Computed values

At the PBEsol ΔSCF on r2SCAN geometries level, chlorine substituting for oxygen neighboring lanthanum substituting for zirconium in monoclinic ZrO₂ [P2₁/c, No. 14] (charge +2, on the O site with 3 Zr at 2.05 to 2.16 Å, atom: O with 1 Cl at 1.81 Å, 2 Zr at 2.20 to 2.27 Å and 1 La at 2.43 Å, 1.8 Å from the defect) (remark: such values missed their lab check) shows an O 1s XPS chemical shift vs. the equivalent site in the defect-free crystal of 1.59 eV and an O 1s BE shift referenced to the mean over O sites in the pristine host of 1.37 eV. At the HSE06 ΔSCF on r2SCAN geometries level, an O atom (of a hydroxyl; neighbours Zn at 2.05 Å (which has 4 O), In at 2.13 Å (6 O), In at 2.26 Å (5 O); H at 0.983 Å; 0.98 Å from the defect) at interstitial H (charge -1; as a hydroxyl; nearest metals In at 2.4 Å, In at 2.5 Å, Zn at 2.6 Å, In at 2.7 Å and In at 2.8 Å) in In-Zn-O in the amorphous phase (In:Zn at. ratio 2:1) (remark: a learned potential made the glass; it may ionize in a larger cell; metals trap two of the electrons, and in HSE06 such forms are almost never as stable as charge +1; includes a lasting rearrangement of the glass; without the cell's charged background, about 0.2 eV higher per unit of positive charge) shows an O 1s core-level shift (CLS) from the mean O binding energy in the pristine film of 1.25 eV.